First-principles data

r2SCAN run on In2Sb2Te5Se, sheet (remark: doubtful: it includes the strain energy of another functional's geometry) finished: energy of mixing from InSbSe3 and InSbTe3 as such sheets = 3.487 meV/atom